CsFe$_{2}$Cl$_{6}$ [C2] | r²SCAN+U+rVV10 shifted to the HSE06 gap | n (λ = 589 nm, E at 12° to a): 1.77 | refractive index n for 589 nm light polarised at 21° to the c axis: 1.80 | refractive index for 589 nm light polarised parallel to the b-axis: 1.84
monoclinic KNpBr6 [C2/m, no. 12] | r²SCAN+rVV10 shifted to the HSE06 gap | n (λ = 589 nm, E at 4° to a): 2.21 | refractive index for 589 nm light polarised parallel to the b-axis: 2.22 | refractive index (589 nm, nearly ⊥ ab plane): 2.27
orthorhombic perovskite CdHfO$_{3}$ | r²SCAN shifted to the HSE06 gap | refractive index along the a axis at 589 nm: 2.13 | refractive index for 589 nm light polarised parallel to the b-axis: 2.12 | refractive index n in the crystallographic c direction at λ = 589 nm: 2.14
Bi(IO$_{3}$)$_{3}$ [P2$_{1}$/c] | r²SCAN shifted to the HSE06 gap + spin-orbit coupling | refractive index for 589 nm light polarised parallel to the b-axis: 2.16 | refractive index n for 589 nm light polarised at 11° to the c axis: 2.19 | n (λ = 589 nm, E at 35° to a): 2.28
RbCmSe$_{2}$ [R$\bar{3}$m] | r²SCAN+rVV10 shifted to the HSE06 gap | ordinary index n$_{o}$ at 589 nm (E ⊥ c): 2.57 | refractive index n in the crystallographic c direction at λ = 589 nm: 2.35
LaAgMgFeO6 [Pc] | r²SCAN+U shifted to the HSE06 gap | refractive index n for 589 nm light polarised at 53° to the c axis: 3.07 | n (λ = 589 nm, E at 22° to a): 3.91 | refractive index for 589 nm light polarised parallel to the b-axis: 4.41
Ce$_{2}$At$_{3}$Br$_{3}$ [P$\bar{6}$] | r²SCAN+rVV10 shifted to the HSE06 gap | ordinary index n$_{o}$ at 589 nm (E ⊥ c): 2.18 | refractive index n in the crystallographic c direction at λ = 589 nm: 2.24
C$_{12}$H$_{6}$N$_{4}$ [P2$_{1}$/c] | r²SCAN+rVV10 shifted to the HSE06 gap | n (λ = 589 nm, E at 25° to a): 1.53 | refractive index for 589 nm light polarised parallel to the b-axis: 2.00 | refractive index n for 589 nm light polarised at 23° to the c axis: 2.27
CmH$_{2}$Br [R$\bar{3}$m] | r²SCAN+rVV10 shifted to the HSE06 gap | ordinary index n$_{o}$ at 589 nm (E ⊥ c): 2.40 | refractive index n in the crystallographic c direction at λ = 589 nm: 2.26
C$_{4}$H$_{6}$N$_{4}$ [C2/c] | r²SCAN+rVV10 shifted to the HSE06 gap | n (λ = 589 nm, E at 14° to a): 1.55 | refractive index for 589 nm light polarised parallel to the b-axis: 1.95 | refractive index n for 589 nm light polarised at 28° to the c axis: 2.15
BaHfSe$_{2}$S [P4/mmm] | r²SCAN+rVV10 shifted to the HSE06 gap | ordinary index n$_{o}$ at 589 nm (E ⊥ c): 3.56 | refractive index n in the crystallographic c direction at λ = 589 nm: 3.63
Li4SnSb2 [R-3m] | r²SCAN shifted to the HSE06 gap | ordinary index n$_{o}$ at 589 nm (E ⊥ c): 5.00 | refractive index n in the crystallographic c direction at λ = 589 nm: 5.31
NaYSn2Br8 [P2/m] | r²SCAN+rVV10 shifted to the HSE06 gap | refractive index for 589 nm light polarised parallel to the b-axis: 2.18 | n (λ = 589 nm, E at 32° to a): 2.18 | refractive index n for 589 nm light polarised at 33° to the c axis: 2.22
Tl$_{2}$PbTcBr$_{8}$ [P2/m] | r²SCAN+rVV10 shifted to the HSE06 gap | n (λ = 589 nm, E at 43° to a): 2.56 | refractive index for 589 nm light polarised parallel to the b-axis: 2.84 | refractive index n for 589 nm light polarised at 41° to the c axis: 3.20
Eu$_{2}$YTaO$_{7}$ [Cmcm] | r²SCAN shifted to the HSE06 gap | refractive index along the a axis at 589 nm: 2.11 | refractive index for 589 nm light polarised parallel to the b-axis: 2.03 | refractive index n in the crystallographic c direction at λ = 589 nm: 1.97
C14H14Mn2N2O16P2 [P-1] | r²SCAN+rVV10 shifted to the HSE06 gap | n(589 nm) at 18° from the b axis: 1.53 | refractive index n for 589 nm light polarised at 13° to the c axis: 1.81 | n (λ = 589 nm, E at 39° to a): 1.82